| Compound | System | Theory | Remark | Result |
|---|---|---|---|---|
| NiAl (CsCl prototype), Σ5 (310)[001] symmetric tilt GB, Ti on Ni site | Γ = 1/0.78 atoms/nm² | PBEsol | not checked against measurements | effect of solute on work of separation, per solute atom, Rice-Wang (positive = cohesion-enhancing, negative = embrittling), without solute rearrangement to other surface sites 0.36 eV |
| Hf at the bcc Mo Σ5 (310)[001] symmetric tilt GB | Γ = 1/0.78 atoms/nm² | PBEsol | only its sign in r2SCAN was checked against measurements | Rice-Wang strengthening energy per solute atom (positive = strengthening, negative = embrittling), solute in its most stable site on either fracture surface -0.61 eV |
| Co at the bcc W Σ9 (114)[1-10] symmetric tilt GB | Γ = 1/0.85 atoms/nm² | RPBE | only its sign in r2SCAN was checked against measurements | Rice-Wang strengthening energy per solute atom (positive = strengthening, negative = embrittling), solute in its most stable site on either fracture surface -0.24 eV |
| N at the coherent interface of Rh(111) with Ru(0001) | one solute atom per 0.75 nm², matched at 1:1 surface cells, rotated by 0°, Ru strained by -0.6% and -0.6% | RPBE | the same calculation in r2SCAN missed its lab check; an idealized interface, with no sites tried inside the Ru; the conductor would break within itself first | solute-induced change in the work of separation per solute atom in the Rice-Wang model, solute on the Rh side after fracture (negative = embrittling) -2.04 eV |